Computed values

crystal, space group, case, theory, remark, result
GaInBP3, No. 186, -, GAM, -, lowest zone-center optical phonon frequency (negative if imaginary) 44.87 1/cm
Sn4SSeTe2, No. 160, "(11-20)-plane biaxial strain: +3.6%, cell clamped out of plane", PBEsol, "doubtful: the cells may differ in a second way, such as a distortion that only some of them made, so their differences needn't come from the stated change", lowest zone-center optical phonon frequency (negative if imaginary) 39.36 1/cm
TeCl3, No. 8, -, MACE-MPA-0+D3(BJ) (machine-learned potential), without LO-TO splitting, highest optical phonon frequency at Γ 309 1/cm
Ga2Mg6N, No. 225, -, HSE06, -, lowest zone-center optical phonon frequency (negative if imaginary) 86.67 1/cm
Al2In2PAsSb2, Cm, -, r²SCAN, -, average distance from In to its 4 nearest neighbors 2.709 Å; average distance from Al to its 4 nearest neighbors 2.563 Å
Al3Pt2Ir, No. 65, -, HSE06, -, density of electronic states g(E) within roughly 0.2 eV on either side of the Fermi level 0.265 states/eV per atom
δ-AuSn, P63/mmc, +3% uniaxial strain along [1-100], PBEsol+SOC, without LO-TO splitting, highest optical phonon frequency at Γ 168 1/cm
RhIrW2, No. 65, -, PBEsol+DMFT, -, largest long-lived d-shell local moment in the paramagnetic state 0.045 μB; maximum short-time (τ = 0) d-shell moment 1.264 μB; quasi-particle mass in units of the bare band mass 1.021